bare WC(0001), ending in W, ordered monolayer of the thiol C18H38S (R-SH → RS* + ½ H2, R = octadecyl) / r²SCAN+rVV10 on rev-vdW-DF2 geometries (remark: this kind of calculation missed its lab check) / packing density with the lowest energy per molecule (out of 3.9, 4.55 and 5.47) 3.90 molecules/nm²
clean TiC(100), ordered monolayer of the phosphonic acid C12H27O3P (R-PO(OH)2 → RPO3H* + ½ H2, R = dodecyl) / BEEF-vdW on rev-vdW-DF2 geometries (remark: this kind of calculation missed its lab check) / packing density with the lowest energy per molecule (out of 3.06, 3.57 and 4.29) 3.57 molecules/nm²
clean rutile TiO2(110), ordered monolayer of the amine C12H27N (R-NH2 → RNH2*, R = dodecyl) / rev-vdW-DF2 (remark: this kind of calculation missed its lab check; sensitive to the slab's thickness; at one density or more, not every molecule is bonded to the surface) / packing density with the lowest energy per molecule (out of 2.61, 3.49 and 5.23) 2.61 molecules/nm²
bare Ni(111), ordered monolayer of the thiol C18H38S (R-SH → RS* + ½ H2, R = octadecyl) / BEEF-vdW on rev-vdW-DF2 geometries (remark: this kind of calculation missed its lab check) / packing density with the lowest energy per molecule (out of 3.85, 4.81 and 5.5) 3.85 molecules/nm²
clean (001) surface of monoclinic ZrO2, ordered monolayer of the alcohol C4H10O (R-OH → RO* + H*, R = butyl, H* on a surface anion) / BEEF-vdW on rev-vdW-DF2 geometries (remark: this kind of calculation missed its lab check) / packing density with the lowest energy per molecule (out of 2.48 and 3.73) 2.48 molecules/nm²
bare Ag(111), ordered monolayer of the alcohol C12H26O (R-OH → RO* + ½ H2, R = dodecyl) / BEEF-vdW on rev-vdW-DF2 geometries (remark: this kind of calculation missed its lab check) / packing density with the lowest energy per molecule (out of 3.97, 4.63 and 5.56) 3.97 molecules/nm²
clean RuAl(110), ordered monolayer of the amine C6H7N (R-NH2 → RNH2*, R = phenyl) / rev-vdW-DF2 (remark: this kind of calculation missed its lab check; r2SCAN+rVV10's magnetism here may be an artefact; at one density or more, a ring has leant over, and binds through its carbons) / packing density with the lowest energy per molecule (out of 3.19 and 3.99) 3.19 molecules/nm²
bare Pt(111), ordered monolayer of the carboxylic acid C13H23F3O2 (R-COOH → RCOO* + ½ H2, R = 12,12,12-trifluorododecyl) / BEEF-vdW on rev-vdW-DF2 geometries (remark: this kind of calculation missed its lab check) / packing density with the lowest energy per molecule (out of 3.75, 4.28 and 5) 3.75 molecules/nm²
clean wurtzite ZnO(10-10) slab, ordered monolayer of the phosphonic acid C11H25O3P (R-PO(OH)2 → RPO3H* + H*, R = undecyl, H* on a surface anion) / r²SCAN+rVV10 on rev-vdW-DF2 geometries (remark: this kind of calculation missed its lab check; at one density or more, a proton has passed between the heads, so the equation gives their average form; at one density or more, protons moved, so the layer isn't quite the equation's product) / packing density with the lowest energy per molecule (out of 2.39, 2.98 and 3.98) 2.39 molecules/nm²
bare MgO(100), ordered monolayer of the phosphonic acid C10H6F17O3P (R-PO(OH)2 → RPO3H* + H*, R = 1H,1H,2H,2H-perfluorodecyl, H* on a surface anion) / BEEF-vdW on rev-vdW-DF2 geometries (remark: this kind of calculation missed its lab check; at one density or more, protons moved, so the layer isn't quite the equation's product; at one density or more, the molecules pull a cation off the surface, and may etch it) / packing density with the lowest energy per molecule (out of 2.84, 3.25 and 3.79) 3.79 molecules/nm²
pristine Ta(110), ordered monolayer of the alkyne C10H18 (R-C≡CH → RCC* + ½ H2, R = octyl) / BEEF-vdW on rev-vdW-DF2 geometries (remark: this kind of calculation missed its lab check) / packing density with the lowest energy per molecule (out of 3.72, 4.35 and 5.21) 4.35 molecules/nm²
pristine Al(111), ordered monolayer of the thiol C11H22S (R-SH → RS* + ½ H2, R = undec-10-enyl) / optB88-vdW on rev-vdW-DF2 geometries (remark: this kind of calculation missed its lab check) / packing density with the lowest energy per molecule (out of 3.63, 4.15 and 4.84) 4.15 molecules/nm²
clean α-Al2O3(1-102) surface, ordered monolayer of the alcohol C18H38O (R-OH → RO* + H*, R = octadecyl, H* on a surface anion) / rev-vdW-DF2 (remark: this kind of calculation missed its lab check) / packing density with the lowest energy per molecule (out of 2.74 and 4.11) 4.11 molecules/nm²
hydroxylated α-quartz SiO2(0001) (9.7 geminal silanols/nm²), ordered monolayer of the silanetriol C11H27NO3Si (O-H* + R-Si(OH)3 → O-Si(OH)2R* + H2O, R = 11-aminoundecyl) / rev-vdW-DF2 (remark: this kind of calculation missed its lab check; the silanes aren't cross-linked; at one density or more, includes a rearrangement of the surface) / packing density with the lowest energy per molecule (out of 3.25 and 4.87) 3.25 molecules/nm²
bare Au(111), ordered monolayer of the carboxylic acid C13H23F3O2 (R-COOH → RCOO* + ½ H2, R = 12,12,12-trifluorododecyl) / BEEF-vdW on rev-vdW-DF2 geometries (remark: this kind of calculation missed its lab check; without the herringbone reconstruction) / packing density with the lowest energy per molecule (out of 3.43, 3.92 and 4.58) 3.43 molecules/nm²
bare CoSi2(111), ending in a Si-Co-Si trilayer, ordered monolayer of the thiol C10H5F17S (R-SH → RS* + ½ H2, R = 1H,1H,2H,2H-perfluorodecyl) / optB88-vdW on rev-vdW-DF2 geometries (remark: this kind of calculation missed its lab check) / packing density with the lowest energy per molecule (out of 2.34, 2.73 and 3.28) 2.73 molecules/nm²
bare tetragonal SrTiO3(001), TiO2-ended, ordered monolayer of the alcohol C8H18O (R-OH → RO* + H*, R = octyl, H* on a surface anion) / optB88-vdW on rev-vdW-DF2 geometries (remark: this kind of calculation missed its lab check) / packing density with the lowest energy per molecule (out of 3.3 and 4.95) 3.30 molecules/nm²
bare Ir(111), ordered monolayer of the amine C8H19N (R-NH2 → RNH2*, R = octyl) / BEEF-vdW on rev-vdW-DF2 geometries (remark: this kind of calculation missed its lab check) / packing density with the lowest energy per molecule (out of 3.93, 4.49 and 5.24) 3.93 molecules/nm²
clean GaN(10-10), ordered monolayer of the carboxylic acid C8H8O2 (R-COOH → RCOO* + H*, R = benzyl, H* on a surface anion) / rev-vdW-DF2 (remark: this kind of calculation missed its lab check) / packing density with the lowest energy per molecule (out of 2.43, 3.04 and 4.06) 2.43 molecules/nm²
Si(110):H (1 H per topmost Si), ordered monolayer of the alkyne C6H10 (Si-H* + R-C≡CH → Si-CH=CHR*, R = butyl) / rev-vdW-DF2 (remark: this kind of calculation missed its lab check) / packing density with the lowest energy per molecule (out of 3.19 and 4.79) 3.19 molecules/nm²